crystal & space group & functional & result \\
\hline
Na$_{2}$LiCdCl$_{5}$ & Cmc2$_{1}$ & r²SCAN & b-axis hole effective mass 1.1 m_0; m*$_{h}$,a 3.2 m_0; m$_{h}$* (∥ c) 4.1 m_0 \\
K$_{3}$CmF$_{8}$ & I4/mmm & r²SCAN & effective hole mass parallel to the ab plane 9.0 m_0; m$_{h}$* (∥ c) 16 m_0 \\
Cs$_{2}$SrCo$_{3}$F$_{12}$ & C2/m & r2SCAN+U & effective mass of holes at 17° to the ab-plane normal 23 m_0 \\
Rb$_{2}$CuICl$_{3}$ & Aea2 & r2SCAN+rVV10 & b-axis hole effective mass 1.4 m_0; m*$_{h}$,a 1.4 m_0 \\
RaAg$_{2}$SnS$_{4}$ & I222 & r2SCAN+rVV10 & b-axis hole effective mass 0.39 m_0; m*$_{h}$,a 0.46 m_0; m$_{h}$* (∥ c) 0.76 m_0 \\
Na2BiSbS4 & P2/m & r²SCAN & b-axis hole effective mass 1.0 m_0; hole band mass in a direction inclined at 9° to [100] 1.1 m_0; effective mass of holes at 9° to the ab-plane normal 2.6 m_0 \\
C$_{2}$H$_{3}$Cl$_{3}$ & Pnma & r2SCAN+rVV10 & m$_{h}$* (∥ c) 1.7 m_0; b-axis hole effective mass 4.9 m_0; m*$_{h}$,a 15 m_0 \\
CsLaTe2 & R-3m & r2SCAN+rVV10 & effective hole mass parallel to the ab plane 0.60 m_0; m$_{h}$* (∥ c) 3.0 m_0 \\